First-principles data

compound	space group	system	theory	remark	result
Sc3In(SH)4S4	P3m1	-	r²SCAN	-	formation energy per atom -1.15 eV/atom
Hf2Ta4Rh5Ir2Sb7	C2, monoclinic	helium interstitial defect (He_i)	r²SCAN	in a cell of 20 atoms	binding energy of a single interstitial He atom -0.58 eV; V(host + one He atom) − V(host) 2.5 Å3
LiCu2TaTe4	P-42m, tetragonal	neutral tellurium vacancy defect (Vac_Te)	r2SCAN+rVV10	-	M_tot(with vacancy) − M_tot(pristine) 0.00 Bohr magnetons
Nd3Zn2Cl2	I4/mmm	-	r2SCAN+rVV10	-	volume 23.5 Å³ per atom
NaBi2Te4	R-3m	-	r2SCAN+rVV10	-	formation energy per atom -0.38 eV/atom
KTi7C26S14	P3	-	r2SCAN+rVV10, harmonic	-	lowest Γ-point optical phonon frequency (r2SCAN, negative if imaginary) 13 cm^-1; largest vibrational wavenumber at the Brillouin-zone centre (r2SCAN, LO shift omitted) 1583 cm^-1; r2SCAN minimum phonon frequency ω_min over cell-doubling modes (< 0 if imaginary) 2 cm^-1; phonon ω_min (r2SCAN, negative if imaginary, else 0) 0 cm^-1; highest frequency in the r²SCAN phonon dispersion 1622 cm^-1; r2SCAN phonon frequency averaged over all modes 611 cm^-1
Cs2Mg25H52	C2/m, monoclinic	-	r2SCAN+rVV10	-	formation energy per atom -0.27 eV/atom
KCu2Au3	P6/mmm	-	r2SCAN+rVV10	-	bulk modulus K 99 GPa
La2Gd4O9	C2/m, monoclinic	-	r²SCAN	-	formation energy per atom -3.68 eV/atom
Hf2AuB3	Cmcm, orthorhombic	-	r²SCAN	-	shear modulus of elasticity 163 GPa; Young's modulus E 394 GPa
CsRu4Ge3	P4/mmm, tetragonal	-	r2SCAN+rVV10	the magnetic order is undecided	net magnetization 0.32 μ_B/atom
FeCo5Si2	P4/mmm	-	HSE06	-	calculated bandgap energy 0.00 eV
KMo2O4F5	Pmn21, orthorhombic	-	r²SCAN	-	ε_elec from r2SCAN 2.81
Tl2SrO2	R-3m, rhombohedral	-	HSE06	-	calculated bandgap energy 2.41 eV
PrSmPt	Pnma, orthorhombic	-	r²SCAN	-	formation energy per atom -0.92 eV/atom
Sr3AlO4F	I4/mcm, tetragonal	-	HSE06	-	calculated lowest direct bandgap 6.30 eV; density ρ 4.86 g/cm^3; energy relative to competing phases 2 meV per atom